Computed values

crystal, method, total energy change from the initial state [eV]
"Si: the Si(001) surface with 1 N, 2 O and 2 H added, structure b22044", PBEsol, -0.98